Calculated properties

crystal  system  theory  remark  relative site energy versus the average O site (q = +2) [eV]
oxygen vacancy (V_O) in amorphous indium gallium zinc oxide with In:Ga:Zn = 4:2:3  average of (1 In, 1 Ga, 2 Zn)-coordinated O sites  r²SCAN  a learned potential made the glass; not checked against measurements  0.12